Calculated properties

DFT (r2SCAN) predicts that asymmetric Σ17 GB (1 5̄ 5)∥(7̄ 1̄ 1) in bcc Mo, θ = 61.9°, with O on an interstitial site (MLIP stability rank 7/60 (rank 1 most stable), solute coverage 0.71 atoms/nm²) (remark: the solute changed the boundary's structure) has a d_min(O-Mo) of 2.13 angstrom, a Bader charge on the oxygen solute of -1.25 e and a Voronoi volume of the O solute of 11.5 Å3.